First-principles data

Q: What does HSE06 ΔSCF on r2SCAN geometries give for Y on Hf's site next to a vacancy of O in HfZrO4 (Pc) (polar orthorhombic phase, Hf and Zr in alternate (001) planes, charge -1, on the O site with 2 Hf at 2.12 to 2.24 Å and 2 Zr at 2.15 to 2.26 Å, atom: O with 1 Zr at 2.05 Å, 1 Hf at 2.07 Å and 1 Y at 2.17 Å, 2.2 Å from the defect) (remark: such values missed their lab check)?
A: The core-level O 1s binding-energy shift (relative to the same site in the perfect crystal) is -0.46 eV and the core-level O 1s binding-energy shift (relative to the mean over O's sites in the perfect crystal) is -0.70 eV.

Q: What does r2SCAN ΔSCF on HSE06 geometries give for an O atom (bonded to 1 O at 1.45 Å, 1 Hf at 2.11 Å and 1 In at 2.17 Å; 4.5 Å from the defect's centre; 0.2 Å into the amorphous In2O3 from the interface) at Al on In's site with added H (charge +3; 4.1 Å into the amorphous In2O3 from the interface) in a stack of amorphous HfO2 on an amorphous In2O3 substrate (remark: atoms' shifts narrowly missed their lab check; one small model of the interface; includes a wider rearrangement of the stack)?
A: The core-level O 1s binding-energy shift (relative to the same atom without the defect) is 3.06 eV.

Task: estimate the r2SCAN ΔSCF on r2SCAN+rVV10 geometries result for an O atom (in CH3O; bonded to C, and to 2 Y of the surface) of reacted MeOH (split into CH3O (on Y) and H (on O)) on (111)-oriented bixbyite Y2O3 with a bare surface (coverage 0.52 per nm²) (remark: not checked against measurements; other products may be lower).
Answer: core-level O 1s binding-energy shift (relative to O bonded to H and C in gaseous MeOH) -3.49 eV, initial-state part of the O 1s shift (relative to O bonded to H and C in gaseous MeOH) -0.87 eV and final-state (screening) part of the O 1s shift (relative to O bonded to H and C in gaseous MeOH) -2.62 eV

Q: What does HSE06 ΔSCF on r2SCAN+rVV10 geometries give for a surface O atom (bonded to 2 La, and to Zr of the adsorbate; 0.2 Å below the adsorbate-free surface's top heavy atom) beside the adsorbed product of the step O-Zr(NMe2)3* + H2O → O-Zr(NMe2)2(OH)* + HNMe2 (earlier: Zr(NMe2)4 binds at O-H and loses NMe2 as HNMe2) on hydroxyl-covered hexagonal La2O3(0001) bearing 10.0 OH groups per square nanometer (coverage 0.83 per nm²) (remark: its lab check passed, but had no case like this; one of several forms of this termination; the surface is metastable, as it has a lower form; the substrate's O line converged slowly; the product may have lower forms; a little less sure, as it converged slowly)?
A: The core-level O 1s binding-energy shift (relative to the substrate's own line) is 0.35 eV.

Task: estimate the r2SCAN ΔSCF on r2SCAN+rVV10 geometries result for an O atom (in C4H10GaO; bonded to C and Ga, and to Ga of the surface; accepting an H bond from O) of the adsorbed product of the step O-GaEt2* + N2O → O-GaEt(OEt)* + N2 (earlier: GaEt3 binds at O-H and loses Et as C2H6) on hydroxylated β-Ga2O3(010), with 5.8 terminal OH and 5.8 bridging OH per nm² (coverage 0.73 per nm²) (remark: not checked against measurements; the product may have lower forms).
Answer: core-level O 1s binding-energy shift (relative to O bonded to N in gaseous N2O) -4.93 eV, initial-state part of the O 1s shift (relative to O bonded to N in gaseous N2O) -2.15 eV and final-state (screening) part of the O 1s shift (relative to O bonded to N in gaseous N2O) -2.78 eV

Task: estimate the r2SCAN ΔSCF result for an O atom (neighbours Ga at 1.80 Å (which has 4 O), In at 2.13 Å (5 O), In at 2.20 Å (5 O); 2.74 Å from the defect) at an O vacancy (charge 0; the missing O was bonded to 2 In and 2 Ga; nearest metals Ga at 1.8 Å, In at 1.9 Å, Ga at 2.4 Å, In at 2.6 Å and Ga at 3.4 Å) in amorphous InGaZnO4 of low density (5.53 g/cm³) (remark: not checked against measurements; a learned potential made the glass).
Answer: core-level O 1s binding-energy shift (relative to its element's mean in the defect-free film) 0.28 eV

Q: What does r2SCAN ΔSCF give for an O atom (neighbours In at 2.12 Å (which has 6 O), In at 2.14 Å (5 O), In at 2.17 Å (6 O), In at 2.29 Å (6 O)) in amorphous In-Ga-Zn oxide (In:Ga:Zn = 4:1:1) (defect-free, quenched sample 5) (remark: not checked against measurements; a learned potential made the glass)?
A: The core-level O 1s binding-energy shift (relative to its element's mean in the defect-free film) is 0.13 eV.

Task: estimate the r2SCAN ΔSCF result for an O atom (bonded to 1 Al at 1.86 Å and 2 Hf at 2.03 to 2.08 Å; 3.1 Å from the defect's centre; 2.0 Å into the monoclinic HfO2(001) from the electrode's outer plane) at Si on Ti's site (in the electrode's outer plane) in a stack of metal-insulator-metal stack (monoclinic HfO2(001), Ti3AlC(001) electrodes) (remark: atoms' shifts narrowly missed their lab check; one small model of the interface; atoms move off their sites; the stack's own moments are left out).
Answer: core-level O 1s binding-energy shift (relative to the same atom without the defect) 0.11 eV

Task: estimate the LAK ΔSCF on r2SCAN geometries result for the O atom (of those within 4 Å) whose 1s level changes most at an O vacancy holding one H (charge -1; with two electrons trapped on metals) in amorphous oxide with a metal composition of In:Ga:Zn = 2:1:2 (remark: not checked against measurements; a learned potential made the glass; without the cell's charged background, about 0.2 eV higher per unit of positive charge; most sites may ionize in a larger cell; some sites aren't minima in HSE06; some sites include a lasting rearrangement of the glass; most sites are probably less stable than at charge +1).
Answer: core-level O 1s binding-energy shift (relative to its element's mean in the defect-free film, mean over 25 sites) -0.15 eV, core-level O 1s binding-energy shift (relative to its element's mean in the defect-free film, lowest of 25 sites) -0.94 eV, core-level O 1s binding-energy shift (relative to its element's mean in the defect-free film, highest of 25 sites) 1.06 eV, core-level O 1s binding-energy shift (relative to its element's mean in the defect-free film, mean over the 3 sites where it's bonded to 3 In and 1 Zn) 0.41 eV, core-level O 1s binding-energy shift (relative to its element's mean in the defect-free film, mean over the 3 sites where it's bonded to 1 In, 1 Ga and 1 Zn) -0.27 eV and core-level O 1s binding-energy shift (relative to its element's mean in the defect-free film, mean over the 3 sites where it's bonded to 1 In and 2 Zn) -0.54 eV

Q: What does LAK ΔSCF on r2SCAN geometries give for an O atom (of a hydroxyl; neighbours Ga at 1.88 Å (which has 4 O), Ga at 1.95 Å (5 O); H at 1.011 Å; 1.01 Å from the defect) at interstitial H (charge +1; as a hydroxyl; nearest metals Ga at 2.3 Å, Ga at 2.5 Å, Ga at 2.5 Å, Ga at 2.9 Å and Zn at 3.0 Å) in amorphous In-Ga-Zn oxide (In:Ga:Zn = 2:3:1) (remark: a learned potential made the glass; includes a lasting rearrangement of the glass; without the cell's charged background, about 0.2 eV higher per unit of positive charge)?
A: The core-level O 1s binding-energy shift (relative to its element's mean in the defect-free film) is 1.27 eV.

Q: What does HSE06 ΔSCF on r2SCAN geometries give for a rhenium-on-titanium substitution (Re_Ti) in tetragonal SrTiO3 (charge +3, atom: O with 1 Re at 1.87 Å, 1 Ti at 2.13 Å and 4 Sr at 2.75 to 2.93 Å, 1.9 Å from the defect) (remark: such values missed their lab check)?
A: The core-level O 1s binding-energy shift (relative to the same site in the perfect crystal) is 1.07 eV and the core-level O 1s binding-energy shift (relative to the mean over O's sites in the perfect crystal) is 1.07 eV.

Task: estimate the PBEsol ΔSCF on r2SCAN geometries result for Ti on Hf's site next to interstitial N in monoclinic HfO2 (P21/c) (charge -1, on the O site with 3 Hf at 2.04 to 2.14 Å, atom: O with 1 N at 1.46 Å, 1 Ti at 1.95 Å and 2 Hf at 2.17 to 2.72 Å, part of the defect) (remark: such values missed their lab check).
Answer: core-level O 1s binding-energy shift (relative to the mean over O's sites in the perfect crystal) 0.97 eV

Q: What does r2SCAN ΔSCF give for an added O atom (bonded to 1 Ti at 1.75 Å and 2 Zr at 2.30 to 2.38 Å; 2.5 Å into the monoclinic ZrO2(010) from the electrode's outer plane) at interstitial O (2.5 Å into the monoclinic ZrO2(010) from the electrode's outer plane) in a stack of TiN(001)/monoclinic ZrO2(010)/TiN(001) capacitor with excess oxygen (5.5 atoms/nm²) (remark: atoms' shifts narrowly missed their lab check; one small model of the interface; includes a wider rearrangement of the stack; atoms move off their sites; the shift's zero is unsure by a few tenths of an eV)?
A: The core-level O 1s binding-energy shift (relative to the mean line 3 to 5.5 Å from the metal in the monoclinic ZrO2(010) without the defect) is -0.83 eV.

Q: What does HSE06 ΔSCF give for an O atom (bonded to 2 Si at 1.62 Å with an angle of 124°; 3.3 Å from the defect's centre; 5.0 Å into the amorphous SiO2 from the other interface) at an O vacancy (charge 0; 5.2 Å into the amorphous SiO2 from the interface) in a stack of SiO2 on (001) silicon (model 2) (remark: atoms' shifts narrowly missed their lab check; one small model of the interface)?
A: The core-level O 1s binding-energy shift (relative to the same atom without the defect) is 0.07 eV.

Task: estimate the PBEsol ΔSCF on HSE06 geometries result for an O atom (bonded to 1 Ga at 1.82 Å, 1 Zn at 1.98 Å and 1 In at 2.05 Å; 2.1 Å from the defect's centre; 1.8 Å into the amorphous InGaZnO4 from the interface) at a Ga vacancy with added H (charge -2; 1.1 Å into the amorphous InGaZnO4 from the interface) in a stack of bilayer model 2 of a-SiO2 on top of a-InGaZnO4 (remark: atoms' shifts narrowly missed their lab check; one small model of the interface; includes a wider rearrangement of the stack; atoms move off their sites).
Answer: core-level O 1s binding-energy shift (relative to the mean line inside the amorphous InGaZnO4 without the defect) -0.99 eV, initial-state part of the O 1s shift (relative to the mean line inside the amorphous InGaZnO4 without the defect) -1.20 eV and final-state (screening) part of the O 1s shift (relative to the mean line inside the amorphous InGaZnO4 without the defect) 0.21 eV

Task: estimate the r2SCAN ΔSCF result for an O atom (neighbours Zn at 2.00 Å (which has 4 O), In at 2.07 Å (4 O), Zn at 2.13 Å (4 O), In at 2.20 Å (4 O); 3.01 Å from the defect) at an O vacancy holding two H (charge 0; as two H on metals; the missing O was bonded to 4 In; nearest metals In at 2.2 Å, In at 2.3 Å, In at 2.4 Å, In at 2.8 Å and Zn at 3.0 Å) in amorphous oxide with a metal composition of In:Ga:Zn = 2:1:3 (remark: not checked against measurements; a learned potential made the glass).
Answer: core-level O 1s binding-energy shift (relative to its element's mean in the defect-free film) 0.05 eV

Q: What does HSE06 ΔSCF on r2SCAN geometries give for a zirconium vacancy next to a tantalum-on-zirconium substitution (V_Zr–Ta_Zr) in monoclinic ZrO2 (charge -3, atom: O with 1 Ta at 1.89 Å and 1 Zr at 2.00 Å, 1.9 Å from the defect) (remark: such values missed their lab check)?
A: The core-level O 1s binding-energy shift (relative to the same site in the perfect crystal) is -0.75 eV and the core-level O 1s binding-energy shift (relative to the mean over O's sites in the perfect crystal) is -1.00 eV.

Task: estimate the r2SCAN ΔSCF result for an O atom (neighbours Ga at 1.84 Å (which has 4 O), In at 2.08 Å (5 O), In at 2.14 Å (5 O); 3.66 Å from the defect) at an O vacancy (charge +2; the missing O was bonded to 1 In and 2 Ga; nearest metals Ga at 1.7 Å, Ga at 1.8 Å, In at 2.1 Å, Ga at 2.9 Å and Ga at 3.2 Å) in amorphous oxide of In and Ga in the atomic ratio 1:1 (remark: not checked against measurements; a learned potential made the glass; includes a lasting rearrangement of the glass; without the cell's charged background, about 0.2 eV higher per unit of positive charge).
Answer: core-level O 1s binding-energy shift (relative to its element's mean in the defect-free film) 0.24 eV

Q: What does LAK ΔSCF on r2SCAN geometries give for an O atom (bonded to 2 Zr at 2.06 to 2.49 Å and 2 Hf at 2.16 to 2.23 Å; 2.3 Å from the defect's centre; 4.3 Å into the orthorhombic Hf0.5Zr0.5O2 from the electrode's outer plane that the polarization points towards) at an O vacancy (2.1 Å into the orthorhombic Hf0.5Zr0.5O2 from the electrode's outer plane that the polarization points towards) in a stack of orthorhombic Hf0.5Zr0.5O2 between W(001) electrodes with 6.0 more O per nm² (remark: atoms' shifts narrowly missed their lab check; one small model of the interface; the stack has a lower, rebuilt form; the shift's zero is unsure by a few tenths of an eV)?
A: The core-level O 1s binding-energy shift (relative to the mean line 3 to 5.5 Å from the metal in the orthorhombic Hf0.5Zr0.5O2 without the defect) is 0.58 eV.

Q: What does HSE06 ΔSCF give for an O atom (bonded to 2 Hf at 1.90 to 1.94 Å with an angle of 137°; 2.7 Å from the defect's centre; 0.9 Å into the monoclinic HfO2 from the interface) at an O vacancy (charge 0; 3.5 Å into the monoclinic HfO2 from the interface) in a stack of interface model of monoclinic HfO2(001) on a-SiO2 (remark: atoms' shifts narrowly missed their lab check; one small model of the interface)?
A: The core-level O 1s binding-energy shift (relative to the mean line inside the monoclinic HfO2 without the defect) is -0.54 eV.

Task: estimate the HSE06 ΔSCF on r2SCAN geometries result for an O atom (neighbours Ga at 1.85 Å (which has 4 O), Zn at 1.93 Å (4 O), Zn at 2.09 Å (3 O), Zn at 2.13 Å (3 O); 3.22 Å from the defect) at an O vacancy (charge 0; the missing O was bonded to 1 Ga and 3 Zn; nearest metals Zn at 1.5 Å, Zn at 1.6 Å, Zn at 1.9 Å, Ga at 1.9 Å and Zn at 3.7 Å) in amorphous oxide of Ga and Zn in the atomic ratio 1:1 (remark: not checked against measurements; a learned potential made the glass).
Answer: core-level O 1s binding-energy shift (relative to its element's mean in the defect-free film) -0.47 eV

Task: estimate the LAK ΔSCF on r2SCAN geometries result for an O atom (neighbours Zn at 2.07 Å (which has 4 O), In at 2.10 Å (5 O), In at 2.27 Å (4 O), In at 2.29 Å (6 O); 1.7 Å from the defect) at an O vacancy (charge +2; the missing O was bonded to 2 In and 2 Zn; nearest metals In at 2.0 Å, In at 2.2 Å, Zn at 2.6 Å, Zn at 2.9 Å and Zn at 3.1 Å) in amorphous oxide with a metal composition of In:Ga:Zn = 3:1:1 (remark: not checked against measurements; a learned potential made the glass; includes a lasting rearrangement of the glass; without the cell's charged background, about 0.2 eV higher per unit of positive charge).
Answer: core-level O 1s binding-energy shift (relative to its element's mean in the defect-free film) 0.57 eV

Task: estimate the PBEsol ΔSCF on r2SCAN+rVV10 geometries result for an O atom (in C4H12O4Ti; bonded to C and Ti, and to Si of the surface) of reacted Ti(OMe)4 (turned into C4H12ClO4Ti (with Cl from the slab, on Si)) on Cl/Si(100)-(2×1) (1 ML, one Cl per dimer atom) (coverage 0.85 per nm²) (remark: not checked against measurements; other products may be lower).
Answer: core-level O 1s binding-energy shift (relative to O bonded to C and Ti in gaseous Ti(OMe)4) 0.80 eV

Task: estimate the r2SCAN ΔSCF result for an O atom (of a hydroxyl; neighbours Zn at 1.99 Å (which has 5 O), Zn at 2.05 Å (4 O); H at 0.969 Å; 0.97 Å from the defect) at interstitial H (charge -1; as a hydroxyl; nearest metals Zn at 2.3 Å, Zn at 2.4 Å, Zn at 2.5 Å, In at 2.5 Å and Zn at 2.8 Å) in amorphous oxide with a metal composition of In:Ga:Zn = 5:1:6 (remark: a learned potential made the glass; it may ionize in a larger cell; metals trap two of the electrons, and in HSE06 such forms are almost never as stable as charge +1; without the cell's charged background, about 0.2 eV higher per unit of positive charge).
Answer: core-level O 1s binding-energy shift (relative to its element's mean in the defect-free film) 0.47 eV

Task: estimate the r2SCAN ΔSCF result for Mg on In's site next to Sn on In's site in bixbyite In2O3 (Ia-3) (charge 0, on the In site with 6 O at 2.13 to 2.23 Å and the In site with 6 O at 2.18 Å, atom: O with 1 Sn at 2.07 Å, 2 In at 2.15 to 2.23 Å and 1 Mg at 2.30 Å, 2.1 Å from the defect) (remark: such values missed their lab check).
Answer: core-level O 1s binding-energy shift (relative to the perfect crystal) 0.04 eV, initial-state part of the O 1s shift (relative to the perfect crystal) -0.09 eV and final-state (screening) part of the O 1s shift (relative to the perfect crystal) 0.13 eV

Task: estimate the PBEsol ΔSCF on HSE06 geometries result for an O atom (bonded to 1 H at 0.97 Å, 1 Zn at 2.02 Å, 1 In at 2.18 Å and 1 Hf at 2.30 Å; bonded to the added H; 0.1 Å into the amorphous InGa3Zn2O8 from the interface) at a Ga vacancy with added H (charge +1; spin moment 1 μB; 1.4 Å into the amorphous InGa3Zn2O8 from the interface) in a stack of amorphous HfO2 on an amorphous InGa3Zn2O8 substrate (remark: atoms' shifts narrowly missed their lab check; one small model of the interface; the mean of any spin-split line; includes a wider rearrangement of the stack; atoms move off their sites; the passivant doesn't stay bonded at the defect).
Answer: core-level O 1s binding-energy shift (relative to the same atom without the defect) 2.06 eV

Task: estimate the LAK ΔSCF on r2SCAN geometries result for the O atom (of those within 4 Å) whose 1s level changes most at an O vacancy holding one H (charge -1; with two electrons trapped on metals) in amorphous oxide of Ga and Zn in the atomic ratio 2:1 (remark: not checked against measurements; a learned potential made the glass; without the cell's charged background, about 0.2 eV higher per unit of positive charge; some sites may ionize in a larger cell; some sites include a lasting rearrangement of the glass).
Answer: core-level O 1s binding-energy shift (relative to its element's mean in the defect-free film, mean over 26 sites) -0.46 eV, core-level O 1s binding-energy shift (relative to its element's mean in the defect-free film, lowest of 26 sites) -1.32 eV, core-level O 1s binding-energy shift (relative to its element's mean in the defect-free film, highest of 26 sites) 0.62 eV, core-level O 1s binding-energy shift (relative to its element's mean in the defect-free film, mean over the 11 sites where it's bonded to 2 Ga and 1 Zn) -0.54 eV, core-level O 1s binding-energy shift (relative to its element's mean in the defect-free film, mean over the 3 sites where it's bonded to 2 Ga and 2 Zn) -0.36 eV and core-level O 1s binding-energy shift (relative to its element's mean in the defect-free film, mean over the 7 sites where it's bonded to 3 Ga) -0.07 eV

Task: estimate the r2SCAN ΔSCF result for an O atom (neighbours Zn at 1.89 Å (which has 3 O), Zn at 1.95 Å (4 O), Zn at 1.98 Å (4 O), Zn at 2.03 Å (4 O); 3.03 Å from the defect) at an O vacancy with one H 2.6 Å away (charge +1; as H on metal; the missing O was bonded to 1 In and 3 Zn; the metals nearest to the vacant site are Zn at 2.4 Å, Zn at 2.6 Å, Zn at 2.7 Å, In at 2.9 Å and Zn at 3.1 Å) in amorphous In-Zn oxide (In:Zn = 1:5) (remark: not checked against measurements; a learned potential made the glass; includes a lasting rearrangement of the glass; without the cell's charged background, about 0.2 eV higher per unit of positive charge).
Answer: core-level O 1s binding-energy shift (relative to its element's mean in the defect-free film) 0.55 eV

Q: What does HSE06 ΔSCF give for an O atom (bonded to 2 Al at 1.74 to 1.76 Å and 1 Zn at 1.93 Å; bonded to the added Zn; 3.1 Å into the amorphous Al2O3 from the interface) at Zn on Al's site (charge -1; 2.1 Å into the amorphous Al2O3 from the interface) in a stack of amorphous Al2O3 on an amorphous InGaZn4O7 substrate (remark: atoms' shifts narrowly missed their lab check; one small model of the interface)?
A: The core-level O 1s binding-energy shift (relative to the mean line inside the amorphous Al2O3 without the defect) is -0.16 eV.

Task: estimate the LAK ΔSCF on r2SCAN geometries result for an O atom (neighbours Ga at 1.87 Å (which has 5 O), In at 2.17 Å (5 O), In at 2.21 Å (6 O), In at 2.30 Å (5 O); 2.55 Å from the defect) at an O vacancy holding two H (charge 0; as two H on metals; the missing O was bonded to 3 In and 1 Ga; nearest metals In at 2.1 Å, Ga at 2.2 Å, In at 2.3 Å, In at 2.4 Å and In at 3.3 Å) in amorphous In-Ga oxide (In:Ga = 3:1) (remark: not checked against measurements; a learned potential made the glass).
Answer: core-level O 1s binding-energy shift (relative to its element's mean in the defect-free film) -0.17 eV

Task: estimate the HSE06 ΔSCF on r2SCAN geometries result for an O atom (neighbours Zn at 1.93 Å (which has 3 O), Zn at 2.05 Å (5 O), Ga at 2.06 Å (5 O), In at 2.19 Å (5 O); 2.49 Å from the defect) at an O vacancy holding one H (charge +1; as H on metal; the missing O was bonded to 1 In, 1 Ga and 1 Zn; nearest metals Ga at 1.7 Å, Zn at 1.8 Å, In at 2.3 Å, Zn at 3.4 Å and In at 3.5 Å) in amorphous oxide with a metal composition of In:Ga:Zn = 5:1:3 (remark: not checked against measurements; a learned potential made the glass; without the cell's charged background, about 0.2 eV higher per unit of positive charge).
Answer: core-level O 1s binding-energy shift (relative to its element's mean in the defect-free film) 0.12 eV

Task: estimate the HSE06 ΔSCF on r2SCAN+rVV10 geometries result for an O atom (in C3H9O5Si; bonded to 2 O) of the adsorbed product of the step O-SiMe(OMe)2* + O3 → O-Si(OMe)2(OOOMe)* (earlier: SiMe(OMe)3 binds at O-H and loses OMe as MeOH) on α-cristobalite SiO2(101) surface with 4.9 single silanol groups per nm² (coverage 0.61 per nm²) (remark: not checked against measurements; the product may have lower forms; less sure, as electrons probably drifted into a level that the hole pulls down).
Answer: core-level O 1s binding-energy shift (relative to O bonded to 2 O in gaseous O3) -6.55 eV